| crystal | symmetry | case | theory | energy difference ΔE with respect to the unstrained lattice [meV atom⁻¹] | average in-plane stress (tensile positive) [GPa] |
|---|---|---|---|---|---|
| Sn3Ge3N8 | Pm | +2.25% biaxial strain in the (100) plane | PBE | 8.198 | 4.309 |
| rhombohedral Al2NP | #160 | under biaxial strain of -2.4% in the (0001) plane | TPSS | 12.24 | -5.490 |